DFT results

r2SCAN+rVV10, against HSE06's band edges run on BeMg2Te3 (Cmc2_1, #36), Li_Mg finished: acceptor transition level relative to the valence band maximum = 0.50 eV, deepest defect transition level, from the nearer of the VBM and CBM = 0.50 eV